We ran mBEEF on BaPd2Te4 (space group #11) and found that its direction-averaged hole mass mh (harmonic mean) is 0.696 m0.
We ran PBEsol on zinc-blende BeSe (space group F-43m) (-3% biaxial strain in the (111) plane, other dimensions held) and found that its direction-averaged hole mass mh (harmonic mean) is 0.343 m0, its strain energy Es is 21.09 meV/atom and its mean in-plane normal stress in the tension-positive convention is -6.984 GPa.
We ran AM05 on AlCsSe2 (space group #15) and found that its direction-averaged hole mass mh (harmonic mean) is 1.534 m0.
When C5H13Cl3N2Zn (space group #4) (at 2 GPa) is calculated with r2SCAN+D3(BJ), the direction-averaged hole mass mh (harmonic mean) is 2.976 m0.